| compound | space group | functional | mean density of states in a window of roughly ±0.4 eV centred on EF [states/eV per atom] |
|---|---|---|---|
| YRu2AsP | Fmm2 | DFT (LDA) | 0.397 |